First-principles data

formula; case; functional; remark; isotropic part of the ⁷⁵As hyperfine interaction [MHz]; b(⁷⁵As) (anisotropic hf term, A∥ = a + 2b) [MHz]
GaAs; W_Ga center, charge 0, spin 1/2, about D2d symmetry, nucleus: As with 4 Ga at 2.45 to 2.46 Å, 4.7 Å from the atom with the most spin, mean of 4 alike; r2SCAN on HSE06 geometries; "the ground state is unsure; the isotropic part lacks core polarization; in a test radical the isotropic part was over 25% off the all-electron value"; 5.21; 0.61